Computed values

* NiBrI, sheet: WC (remark: without LO-TO splitting) highest Γ-point phonon frequency 194 cm-1
* calcium iodide (No. 58), uniaxially strained by +1.6% along [010]: GGA-PBEsol (remark: without LO-TO splitting) highest Γ-point phonon frequency 192 cm-1
* Cu2CdGeTe4 (No. 82): PET-OMAD-S (machine-learned potential) (remark: without LO-TO splitting) highest Γ-point phonon frequency 202 cm-1
* Li2AuP (lithium gold phosphide) (No. 194), under biaxial strain of -1.2% in the (0001) plane: GGA-PBEsol (remark: without LO-TO splitting) highest Γ-point phonon frequency 432 cm-1
* HfPt3S8 (hafnium platinum sulfide) (No. 12): PBE+D3(BJ) (remark: without LO-TO splitting) highest Γ-point phonon frequency 341 cm-1
* BaPbTi2O6 (barium lead titanium oxide) (No. 107), (110) biaxial strain, ε∥ = +2%, ε⊥ = 0: GGA-PBE (remark: without LO-TO splitting) highest Γ-point phonon frequency 788 cm-1
* gallium vanadate (No. 65): GGA-PBE (remark: without LO-TO splitting) highest Γ-point phonon frequency 766 cm-1
* SnSrTi2O6 (tin strontium titanium oxide) (No. 123): GGA-PBE (remark: without LO-TO splitting) highest Γ-point phonon frequency 697 cm-1